Simulation summary

We ran DFT-r2SCAN on Ba3MnN4 (Pbca) and found that its states at the Fermi level is 0.47 per eV per atom.
When Mg2NbRh4In (P4/mmm) is calculated with DFT-r2SCAN, the states at the Fermi level is 0.25 per eV per atom.
We ran DFT-r2SCAN on Ba3Bi2InO9 (P-3m1) and found that its states at the Fermi level is 0.056 per eV per atom.
We ran DFT-r2SCAN on CaSc2Pd4Ga (R-3m) and found that its states at the Fermi level is 0.60 per eV per atom.